Simulation summary

Q: What does rev-vdW-DF2 give for the band of the O-C stretch of CH2 bonded to C and O (mixed with the C-C stretch of CH3 bonded to C; one mode per cell) at the reacting site after the step O-H* + SiMe3(OEt) → O-SiMe2(OEt)* + CH4 on α-cristobalite SiO2(101) with 4.9 single silanols per nm² (1.6 nm² cell) (remark: such values missed their lab check in r2SCAN+rVV10; the product may have lower forms)?
A: The band position (harmonic approximation) is 1023 cm^-1.